At the ωB97M-V/SMD//B3LYP-D4 with 12 explicit outer waters level, the uncharged aqueous species [Ge(C₃H₂O₄)(H₂O)] (trigonal pyramidal, singlet, ligand bound by 2 carboxyl O; ligand, in any protonation state: malonate) shows a combined IAO charge of all outer-sphere H2O molecules of 0.04 e.
At the ωB97M-V/SMD//B3LYP-D4 with 12 explicit outer waters level, [Zr(H₃SiO₄)(OH)₂(H₂O)₃]⁺ dissolved in water (octahedral, singlet, ligand bound by 1 O, protonated at O ×3; ligand, in any protonation state: silicate) shows a combined IAO charge of all outer-sphere H2O molecules of 0.49 e.
At the ωB97M-V/SMD//B3LYP-D4 with 12 explicit outer waters level, [RhCl(OH)(H₂O)₄]⁺ dissolved in water (octahedral coordination, spin singlet) shows a combined IAO charge of all outer-sphere H2O molecules of 0.40 e.
At the ωB97M-V/SMD//B3LYP-D4 with 12 explicit outer waters level, aqueous [Ce(C2H5NO2)2(OH)2(H2O)4]²⁺ (dodecahedral, singlet, ligand bound by 2 carboxyl O, protonated at amine N ×2; ligand, in any protonation state: glycinate) shows a combined IAO charge of all outer-sphere H2O molecules of 0.22 e.
At the ωB97M-V/SMD//B3LYP-D4 with 12 explicit outer waters level, [Zr(C₇H₄O₃)(H₂O)₆]2+ in water (square antiprismatic, singlet, ligand bound by 1 carboxyl O and 1 phenolic O; ligand, in any protonation state: salicylate) shows a combined IAO charge of all outer-sphere H2O molecules of 0.70 e.
According to ωB97M-V/SMD//B3LYP-D4 with 12 explicit outer waters, the uncharged aqueous species [MoO(C₂H₄NO₂)(OH)₂(H₂O)] (octahedral, doublet, ligand bound by 1 amine N and 1 carboxyl O; ligand, in any protonation state: glycinate) has a combined IAO charge of all outer-sphere H2O molecules of -0.01 e.
According to ωB97M-V/SMD//B3LYP-D4 with 12 explicit outer waters, [As(H₂PO₄)₂(OH)₄]− in water (octahedral, singlet, ligand bound by 2 phosphoryl O, protonated at phosphoryl O ×4; ligand, in any protonation state: phosphate) has a combined IAO charge of all outer-sphere H2O molecules of 0.04 e.
At the ωB97M-V/SMD//B3LYP-D4 with 12 explicit outer waters level, aqueous [Pb(HSO4)(H2O)6]⁺ (pentagonal bipyramidal, singlet, ligand bound by 1 sulfuryl O, protonated at sulfuryl O; ligand, in any protonation state: sulfate) shows a combined IAO charge of all outer-sphere H2O molecules of 0.32 e.